Computed values

With r2SCAN, we obtain for Ba6PtRu2O12Cl2 (space group P-3m1) an average QTAIM charge of Ba of 1.62 e, an average QTAIM charge of Pt of 1.50 e, an average QTAIM charge of Ru of 2.01 e, an average QTAIM charge of O of -1.13 e and an average QTAIM charge of Cl of -0.84 e.